Simulation summary

crystal	symmetry	case	theory	remark	result
SrAg$_{2}$GaSi(100) surface	I4mm, tetragonal	8.9-Å-thick slab	rev-vdW-DF2	-	density of states within about 0.2 eV of the Fermi level 0.384 states/eV per atom
CaCdPb(10$\bar{1}$0) surface	P$\bar{6}$2m, hexagonal	13.3-Å-thick slab	r2SCAN	-	density of states within about 0.2 eV of the Fermi level 0.318 states/eV per atom
Mg3PdZn	C2/m	-	r2SCAN+SOC	-	density of states within about 0.2 eV of the Fermi level 0.275 states/eV per atom
IrRhZnAl(110) surface	F$\bar{4}$3m, cubic	4.2-Å-thick slab	r2SCAN+SOC	-	density of states within about 0.2 eV of the Fermi level 0.792 states/eV per atom
La$_{2}$PdGe$_{2}$	C2/m, monoclinic	-	PBEsol	-	density of states within about 0.2 eV of the Fermi level 0.662 states/eV per atom; shear modulus (Hill average) 26.22 GPa; Young's modulus (Hill average) 69.89 GPa; Poisson's ratio (Hill average) 0.333; longitudinal speed of sound in a polycrystal 3.757 km/s; transverse speed of sound in a polycrystal 1.881 km/s
HfAu$_{2}$Zn(110) surface	Fm$\bar{3}$m, cubic	9.2-Å-thick slab	LDA	-	density of states within about 0.2 eV of the Fermi level 0.557 states/eV per atom
Fe$_{2}$Co$_{3}$Ni$_{2}$	R3m, rhombohedral	-	PBEsol	-	density of states within about 0.2 eV of the Fermi level 1.079 states/eV per atom; spin polarisation near the Fermi level -53.37 %; largest spin moment on one atom 2.408 μB
NbSiSe	P4/nmm	sheet, 2 layers	r2SCAN+D3(BJ)	-	density of states within about 0.2 eV of the Fermi level 0.379 states/eV per atom
ZrTa$_{8}$Nb$_{2}$(001) surface	C2/m, monoclinic	14.3-Å-thick slab	r2SCAN	-	density of states within about 0.2 eV of the Fermi level 1.172 states/eV per atom
HfPdSb(010) surface	Pnma, orthorhombic	10.9-Å-thick slab	HSE06	-	density of states within about 0.2 eV of the Fermi level 0.408 states/eV per atom
BaAgGa$_{3}$(100) surface	I4mm, tetragonal	6.7-Å-thick slab	LDA	doubtful	density of states within about 0.2 eV of the Fermi level 0.670 states/eV per atom
MgRuIrGe	F$\bar{4}$3m, cubic	-	HSE06	-	density of states within about 0.2 eV of the Fermi level 0.206 states/eV per atom; mean Fermi velocity 11.40 10⁵ m/s
ScMnGe(10$\bar{1}$0) surface	P$\bar{6}$2m, hexagonal	16.9-Å-thick slab	PBEsol	-	density of states within about 0.2 eV of the Fermi level 0.663 states/eV per atom; spin polarisation near the Fermi level -13.46 %; largest spin moment on one atom 2.776 μB
BaCaCuO$_{3}$(100) surface	C2/m, monoclinic	18.6-Å-thick slab	HSE06	-	density of states within about 0.2 eV of the Fermi level 0.087 states/eV per atom
Mg$_{3}$RuPd$_{2}$Sn$_{3}$(10$\bar{1}$0) surface	P$\bar{6}$2m, hexagonal	13.1-Å-thick slab	vdW-DF2	-	density of states within about 0.2 eV of the Fermi level 0.552 states/eV per atom
Hf2PbC	P63/mmc	-	r2SCAN	-	density of states within about 0.2 eV of the Fermi level 0.353 states/eV per atom